Calculated properties

According to DFT (r2SCAN), a neutral Zn vacancy (next to 7 Ga and 3 Zn) in LaZn5Ga7 [C2] (26-atom cell) has an average displacement of first-nearest-neighbor atoms away from the defect site of -0.134 Å and a largest host-atom relaxation distance of 0.242 Å.
According to PET-OMat-S (machine-learned potential), the (110) surface of Rh$_4$CoGa$_5$ [P4/mmm] (film thickness 8.4 Å) has a surface energy of 1.15 J m-2.
According to hybrid DFT (HSE06), the (100) surface of La$_2$YNi$_2$B$_2$N$_3$ [I4/mmm] (film thickness 7.3 Å) has a work function φ of 2.66 eV.
At the DFT (PBEsol) level, the (001) surface of AlBiS$_2$ [P2/c] (film thickness 11.8 Å) shows a density of states N(E) averaged over approximately E$_F$ ± 0.2 eV of 0.153 states/eV per atom.
According to rVV10, a neutral Se-on-S antisite (site 2 of 5) in TaW3S5Se3 [P1] (24-atom cell) (remark: doubtful: the cell may not be fully relaxed) has a density of states N(E) averaged over approximately E$_F$ ± 0.4 eV of 0.287 states/eV per atom.
According to r2SCAN+D3(BJ), the (10$\bar{1}$0) surface of α-UO$_3$ [P$\bar{3}$m1] (film thickness 16.3 Å) has a surface energy of 0.89 J m-2.
According to DFT (r2SCAN), a neutral vacant silicon site in SnGe$_2$SiO$_8$ [P2/m] (cell size N$_{atoms}$ = 48) has an average displacement of first-nearest-neighbor atoms away from the defect site of 0.201 Å and a largest host-atom relaxation distance of 0.297 Å.
At the r2SCAN+D3(BJ) level, a sheet of MoReS4 [C2/m] (1 layer) shows a formation enthalpy of -0.71 eV atom⁻¹.
At the DFT (r2SCAN) level, AgTl2CrCl6 [C2/m] shows a lattice parameter a of 12.20 Å, a lattice parameter b of 7.032 Å and a c-axis length of 7.214 Å.
According to hybrid DFT (HSE06), lanthanum replacing strontium in SrPtPd$_2$As [C2/m] (substituted fraction x = 1/6) has a density of states N(E) averaged over approximately E$_F$ ± 0.4 eV of 0.357 states/eV per atom.
According to DFT (r2SCAN), the (100) surface of InAl$_4$As$_3$Sb$_2$ [Imm2] (film thickness 8.4 Å) has a calculated E$_g$^dir of 1.405 eV.
According to DFT (PBEsol), NbMo6 [C2/m] has a mean atomic volume of 15.6 Å³/atom.
According to HSE06+D3, ScBr3 [R-3] has a calculated energy band gap of 4.42 eV. Experimentally, it has an optical gap of 3.5 eV (p to d band edge, approximate, optical absorption).
At the DFT (PBEsol) level, selenium replacing oxygen in Cs$_2$IrOCl$_5$ [Cmcm] (substituted fraction x = 1/4) (remark: doubtful: two programs disagree under PBEsol) shows a calculated width of the largest electronic gap close to E$_F$ of 0.422 eV and a calculated E$_{LUMO}$ − E$_{HOMO}$ of 0.246 eV.
According to DFT (PBEsol), BaGa$_4$ [I4/mmm] has a density of states N(E) averaged over approximately E$_F$ ± 0.2 eV of 0.269 states/eV per atom.
According to r2SCAN+SOC, the (001) surface of α-Np (film thickness 8.3 Å) (remark: doubtful: it includes the strain energy of another functional's geometry) has a surface energy of 2.50 J m-2.